Calculated properties

HSE06 on r²SCAN+rVV10 geometries run on polar orthorhombic (Pca21) HfO2 with Ca on 3.12% of the cation sites and compensating vacancies on 1.56% of the O sites, clamped to the polar phase's (001) plane at +1% biaxial strain, in its own lowest orientation, one quasi-random Hf31CaO63 cell (remark: not checked against measurements) finished: calculated energy gap (counting any defect levels) = 5.23 eV
scalar-relativistic PBE0 run on an isolated pair of neutral Ti and Mo atoms, lowest electronic state found, relative to the separate atoms (remark: not checked against measurements) finished: E_int at R = 0.6 Å = 894.4 eV, E_int at R = 0.7 Å = 523.2 eV, E_int at R = 0.8 Å = 299.0 eV, E_int at R = 0.9 Å = 172.8 eV, E_int at R = 1 Å = 101.4 eV, E_int at R = 1.1 Å = 59.67 eV
DFT (r2SCAN) run on monoclinic hafnia, Sr-on-Hf substitution (Sr_Hf), net charge -2 e (remark: such values missed their lab check) finished: O 1s binding energy shift relative to defect-free bulk in the initial-state approximation (single atom 3.6 Å from the defect centre) = -0.41 eV, O 1s binding energy shift relative to defect-free bulk in the initial-state approximation (single atom 4.6 Å from the defect centre) = -0.68 eV
HSE06 on r²SCAN geometries run on a-InGaZnO (In:Ga:Zn = 3:1:2), O atom (bonded to 2 In and 1 Ga; 3.13 Å from the defect) at an O vacancy holding one H (charge +1; as H on metal; the missing O was bonded to 3 In; nearest metals In at 2.0 Å, In at 2.0 Å, In at 2.2 Å, Ga at 3.5 Å and Zn at 3.7 Å) (remark: such values missed their lab check; a learned potential made the glass) finished: oxygen-17 quadrupolar coupling C_Q = 5.42 MHz
DFT (r2SCAN) run on amorphous InGaZnO4 (a-InGaZnO4), In atom (bonded to 6 O; 3.87 Å from the defect) at interstitial H (charge -1; as H on metal; nearest metals Zn at 1.6 Å, In at 2.1 Å, Zn at 2.8 Å, In at 3.0 Å and Ga at 3.3 Å) (remark: such values missed their lab check, which had only other elements; a learned potential made the glass; usually not the lowest form at this charge) finished: C_Q (e²qQ/h) of ¹¹⁵In = 290 MHz, electric field gradient asymmetry parameter = 0.55
r²SCAN-D4//ωB97X-D3(BJ) run on dissociation of an isolated InClBr molecule into InCl and Br⁻ upon capture of a free electron (remark: not checked against measurements) finished: thermodynamic threshold energy at 0 K = -1.72 eV
r²SCAN+rVV10 run on perovskite cell of 8 BaZrO3 units with 4 of its barium atoms replaced by calcium, stress-free crystal modeled by one SQS with Pm symmetry, pseudocubic lattice constants a ≤ b ≤ c (remark: not checked against measurements; the perovskite cell's tilts and polarity may come from its cation order; includes local shifts around the defects) finished: avg. Zr polar shift ∥ a = 0.032 Å, average polar displacement of Zr along b = 0.018 Å, mean Zr polar displacement ⟨u_c⟩ = 0.000 Å
rev-vdW-DF2 run on CH3OH adsorbed on Mo(110) already carrying 6.2 Br adatoms per square nanometre, cell cross-section 1.12 nm^2 finished: d(O_ads–Mo_surf), shortest = 2.26 Å, longest intra-adsorbate C-H bond length = 1.10 Å, C-O bond length of the adsorbed species = 1.45 Å, O-H bond length of the adsorbed species = 0.98 Å
HISS run on wurtzite gallium nitride, Ru-on-Ga substitution (Ru_Ga), total magnetic moment 1 μB for q = +2 and 0 μB for q = +1 (remark: such values missed their lab check) finished: lattice relaxation energy in charge state +2, starting from the relaxed structure of charge state +1 = 0.53 eV, S (q = +2, from the q = +1 geometry) = 9.1, effective phonon energy ħΩ in charge state +2, along the +2/+1 configuration coordinate = 52 meV, lattice relaxation energy in charge state +1, starting from the relaxed structure of charge state +2 = 0.55 eV, S (q = +1, from the q = +2 geometry) = 9.3, effective phonon energy ħΩ in charge state +1, along the +2/+1 configuration coordinate = 53 meV
rev-vdW-DF2 run on CH3C(C)CH3 on the Si-terminated (10-12) surface of TaSi2 finished: d(C_ads–Si_surf), shortest = 1.86 Å, d(C_ads–Ta_surf), shortest = 2.31 Å, longest C–C bond in the adsorbed species = 1.53 Å
binary-encounter-Bethe (BEB) theory on Hartree-Fock orbitals with an ωB97M-V threshold run on gaseous AlMe2(NSi2H6), name: (disilylamido)dimethylaluminium (remark: not checked against measurements) finished: rate coefficient for ionization by electron impact (Maxwell–Boltzmann distribution, k_BT_e = 2 eV) = 3.7e-16 m³/s, rate coefficient for ionization by electron impact (Maxwell–Boltzmann distribution, k_BT_e = 3 eV) = 3.4e-15 m³/s, rate coefficient for ionization by electron impact (Maxwell–Boltzmann distribution, k_BT_e = 5 eV) = 2.4e-14 m³/s, rate coefficient for ionization by electron impact (Maxwell–Boltzmann distribution, k_BT_e = 10 eV) = 1.3e-13 m³/s
DFT (LDA) run on antipolar Pbca phase of Hf0.5Zr0.5O2 with 12.5% cation-site Al and 6.25% anion-site F substitution, zero pressure, one Hf14Zr14Al4O60F4 SQS (remark: not checked against measurements; a more distorted form of the stress-free polar phase is lower) finished: energy difference from the polar Pca2_1 phase, E − E(Pca2_1) = 7.4 meV per formula unit
B2GP-PLYP-D3(BJ)//ωB97X-D3(BJ) run on gas-phase dissociative ionization e⁻ + PhCOOH → Ph⁺ + HOCO + 2 e⁻, parent molecule: benzoic acid (remark: this method's mean absolute error is over its lab check's limit) finished: thermodynamic threshold energy at 0 K = 12.78 eV
B2GP-PLYP-D3(BJ)//ωB97X-D3(BJ) run on gaseous Si(nBu)Cl3, name: butyltrichlorosilane (remark: not checked against measurements) finished: IE_v = 10.71 eV, first adiabatic ionization energy = 9.86 eV, anion vertical electron detachment energy (VEDE) = 2.46 eV
DFT (PBEsol) run on Zn-Hf co-doped wurtzite AlN with 16.7% Zn and 16.7% Hf on the cation sites, (0001) film, -2% biaxial strain, one Al32Zn8Hf8N48 SQS, single-domain (remark: not checked against measurements) finished: elastic tensor component C11 = 319 GPa, elastic tensor component C12 = 155 GPa, elastic tensor component C13 = 125 GPa, elastic tensor component C33 = 290 GPa, elastic tensor component C44 = 76 GPa
r²SCAN ΔSCF on r²SCAN+rVV10 geometries run on gaseous (tert-butylimido)tris(ethylmethylamido)tantalum (Ta(NtBu)(NEtMe)3), Ta atom (bonded to 4 N), isolated molecule (remark: its lab check passed, but lacked some of these elements; less sure for a transition metal in a compound) finished: XPS chemical shift of Ta 4f7/2 vs. Ta bonded to 5 Cl in TaCl5(g) = -4.90 eV, initial-state contribution to the Ta 4f7/2 core-level shift relative to Ta bonded to 5 Cl in gas-phase TaCl5 = -4.66 eV, core-hole screening part of the Ta 4f7/2 CLS relative to Ta coordinated to 5 Cl in an isolated TaCl5 molecule = -0.24 eV
scalar-relativistic MP2 run on isolated Ca⁰–Y⁰ atom pair, lowest-energy spin-unrestricted solution found (remark: less sure, as one determinant describes the pair poorly; unlike r2SCAN's) finished: number of excess majority-spin electrons at a distance of 2.2 Å = 1, number of excess majority-spin electrons at a distance of 2.4 Å = 1
r²SCAN+rVV10 run on free-standing (110) slab of polar orthorhombic (Pca21) Hf0.5Zr0.5O2 with 16 cation layers, bare faces, alternately stacked Hf and Zr planes, polar direction parallel to c (remark: the same calculation in HSE06 missed its lab check; the k-mesh can miss a band edge) finished: ionization energy (IE) from the bulk VBM to the mean vacuum level of the two faces = 6.16 eV
scalar-relativistic r²SCAN run on an isolated pair of neutral Ga and Ge atoms, lowest electronic state found finished: highest occupied molecular orbital energy at a separation of 1.2 Å = -6.11 eV, highest occupied molecular orbital energy at a separation of 1.3 Å = -5.85 eV, highest occupied molecular orbital energy at a separation of 1.4 Å = -5.62 eV, highest occupied molecular orbital energy at a separation of 1.5 Å = -5.41 eV, highest occupied molecular orbital energy at a separation of 1.6 Å = -5.21 eV, highest occupied molecular orbital energy at a separation of 1.8 Å = -4.87 eV
scalar-relativistic PBE0 run on isolated Na⁰–Os⁰ atom pair, lowest-energy state found, zero impact parameter, as a function of c.m. collision energy (remark: not checked against measurements) finished: minimum interatomic separation R_min in a collision at 300 eV = 0.751 Å, minimum interatomic separation R_min in a collision at 1000 eV = 0.532 Å, minimum interatomic separation R_min in a collision at 3000 eV = 0.3661 Å
DD-PBE0 run on N_O defect in a-In-Ga-Zn-O with a cation ratio of In:Ga:Zn = 1:1:2, first coordination shell of the O site before defect formation: Zn 1.98 Å, In 2.11 Å, Zn 2.13 Å, In 2.21 Å (remark: a learned potential made the glass; not checked against measurements, and a related check on crystals missed; one site in one model) finished: transition level (+1/−1) below E_c = 1.29 eV, transition level (+1/−1) above E_v = 2.09 eV
optB88-vdW//rev-vdW-DF2 run on elementary step Al(C2H5)2F* + * → Al(C2H5)2* + F* on Al3Ta(110) with Al termination (remark: the same calculation in rev-vdW-DF2 missed its lab check) finished: activation energy (E_a) relative to the adsorbed reactant state = 0.68 eV, transition-state energy referenced to the vapour-phase reactant = -1.06 eV
scalar-relativistic LDA run on isolated Br⁰–Kr⁰ atom pair, pair energy minus the sum of the isolated-atom energies, lowest state found (remark: not checked against measurements) finished: E_int at R = 0.7 Å = 631.7 eV, E_int at R = 0.8 Å = 385.5 eV, E_int at R = 0.9 Å = 249.3 eV, E_int at R = 1 Å = 166.6 eV, E_int at R = 1.1 Å = 112.3 eV, E_int at R = 1.2 Å = 75.87 eV
RPBE ΔSCF on r²SCAN+rVV10 geometries run on 0.25 ML O(hcp)/Ru(0001)-(2×2), C atom (bonded to N and 2 C; 2.8 Å above the adsorbate-free surface's top heavy atom) of intact adsorbed benzotriazole, coverage 0.99 × 10¹⁴ cm⁻² (remark: not checked against measurements) finished: core-level C 1s binding-energy shift (relative to C bonded to N and 2 C in gaseous benzotriazole, 1.36, 1.39 and 1.41 Å from its heavy neighbours, after adding the adsorbate-free surface's work function) = -0.94 eV
hybrid DFT (HSE06) run on m-phase ZrO2 (P21/c) with a tin content of 18.8% of all cations, zero pressure, one Zr26Sn6O64 SQS (remark: not checked against measurements) finished: orientationally averaged ε_∞ = 4.44
DD-RSH-CAM run on alpha-aluminum oxide (R-3c, no. 167), Zr-on-Al substitution (Zr_Al) (remark: this method missed its lab check on levels) finished: emission linewidth at 300 K for hole capture by the 0 charge state = 0.81 eV
LAK + Boltzmann transport with a constant relaxation time run on Re3B (Cmcm), r2SCAN structure, axes a < c < b (remark: the same calculation in r2SCAN missed its lab check on Hall coefficients for a constant mean free path; so anisotropic that a polycrystal's value can lie far from the mean) finished: weak-field ordinary Hall coefficient at 295 K with the magnetic field along the a axis = -1.86 ×10⁻¹⁰ m³/C, ordinary Hall coefficient R_0 at 295 K in a weak field parallel to b (negative for electron-like carriers) = -0.717 ×10⁻¹⁰ m³/C, weak-field ordinary Hall constant at 295 K for a c-axis field (positive if hole-like) = -0.824 ×10⁻¹⁰ m³/C, directionally averaged low-field Hall coefficient R_0 at T = 295 K = -1.13 ×10⁻¹⁰ m³/C
DFT (r2SCAN) run on O-site Cl in amorphous In-Zn mixed oxide ([In]:[Zn] = 1:5), O site, host d(O–Zn) = 1.96, 1.99, 2.01, 2.09 Å, E_F = E_CBM, μ = ½E(Cl2) and ½E(O2) (remark: a learned potential made the glass; not checked against measurements; one site in one model; the ion has left its site, so it's more like an interstitial near a neutral vacancy; in a larger cell the conduction band may take its electrons; includes a lasting rearrangement of the glass) finished: E_f (q = -1) = 3.57 eV
DD-RSH-CAM run on 3R-indium monoselenide, interstitial B (B_i) (remark: this charge state isn't settled) finished: d_NN(B–Se) at q = +3 = 1.99 Å, d_NN(B–Se) at q = +1 = 1.96 Å, d_NN(B–Se) at q = 0 = 1.83 Å, d_NN(B–Se) at q = -1 = 1.87 Å
r²SCAN+rVV10 run on a bilayer of PtSSe (S-Pt-Se from the bottom) on H-MoTe2 in AbA CaB stacking, sites lettered from the bottom, anions in capitals, strained to a common lattice (remark: not checked against measurements) finished: relative energy vs. AbA BcA stacking = 17.14 meV per unit cell, vertical distance between the nearest atomic planes of adjacent layers = 3.218 Å, potential step ΔV (upper minus lower vacuum) = 450.9 mV, rigid-layer shear (C) mode frequency = 15.0 cm⁻¹, interlayer breathing mode frequency in the rigid-layer approximation = 25.5 cm⁻¹, interlayer charge transfer (electrons moved from the lower to the upper layer) = 8.50 ×10¹² cm⁻²
r²SCAN-D4//ωB97X-D3(BJ) run on gas-phase ion-pair formation e⁻ + Rh(cod) → Rh⁻ + cod⁺ + e⁻, cod: 1,5-cyclooctadiene (remark: not checked against measurements; an atom's spin-orbit lowering may be too small) finished: thermodynamic threshold energy at 0 K = 10.38 eV
DFT (r2SCAN) run on a-InGaZnO (In:Ga:Zn = 2:2:1), O atom (bonded to 2 Ga and 1 Zn; 2.98 Å from the defect) at interstitial H (charge +1; as a hydroxyl; nearest metals Ga at 2.3 Å, Ga at 2.5 Å, Zn at 2.6 Å, In at 2.7 Å and Zn at 3.2 Å) (remark: not checked against measurements; a learned potential made the glass; without the cell's charged background, about 0.2 eV higher per unit of positive charge; with the core hole its sign may differ) finished: O 1s binding energy shift in the initial-state approximation, relative to the O mean in the pristine film = 0.38 eV, initial-state oxygen 1s core-electron binding energy minus that of the same atom without the defect = 0.17 eV